| formula | case | theory | remark | ΔH_298 with respect to the isolated reactants [kJ mol⁻¹] |
|---|---|---|---|---|
| the reactant complex of the gas-phase oxidative addition Ru(CO)3 + H2S → RuH(SH)(CO)3 | singlet | ωB97M-V//ωB97X-D3(BJ) | not checked against measurements | -110.7 |
| gas-phase product complex Rh(N(CH₃)₂)F₅·HF from the protonolysis RhF₆ + HN(CH₃)₂ | S = 3/2 | PBE0-D3(BJ)//ωB97X-D3(BJ) | not checked against measurements | -285.5 |